Calculated properties

crystal  system  method  remark  result
SiOCH model surface of methylated a-SiO2 (2.8 Si-CH3/nm², 1.4 OH/nm²)  reaction Ru(dmbd)(CO)3 → Ru(dmbd)(CO)2* + CO (Ru(dmbd)(CO)3 = tricarbonyl(2,3-dimethylbutadiene)ruthenium) at a full inhibitor layer of bis(dimethylamino)dimethylsilane (bound by SiMe2(NMe2)2 + H* → SiC4H12N* + C2H7N; 0.7 per nm²), 1.45 nm² cell, gas at 10 Pa  transition-state theory on ωB97M-V//r2SCAN+rVV10  not checked against measurements; a spectator ligand has slipped on or left its metal; from a constrained structure, not a true saddle; one patch of a glass that a learned potential made; the constraint may raise the top; the slab may have a lower form; the true top may be higher; with estimated vibrations  log10(net TOF / s⁻¹) at 150 °C, without competing reactions -26.5; log10(net TOF / s⁻¹) at 250 °C, without competing reactions -21.8; log10(net TOF / s⁻¹) at 350 °C, without competing reactions -18.5
amorphous Si3N4 with 4.3 NH2 and 4.3 NH per nm², carrying the product of N-H* + Mo(NMe2)4 → N-Mo(NMe2)3* + HNMe2  reaction Mo(NMe2)3* + H2 → MoH(NMe2)2* + HNMe2, 1.16 nm² cell, gas at 10 Pa  transition-state theory on rev-vdW-DF2//r2SCAN+rVV10  not checked against measurements; a structure isn't fully relaxed; its edge-sharing tetrahedra may be unusually reactive; one patch of a glass that a learned potential made; the reference surface relaxed to a lower form; the slab has a lower form  log10(net TOF / s⁻¹) at 150 °C, without competing reactions -9.9; log10(net TOF / s⁻¹) at 250 °C, without competing reactions -7.5; log10(net TOF / s⁻¹) at 350 °C, without competing reactions -6.0; log10(net TOF / s⁻¹) at 450 °C, without competing reactions -4.8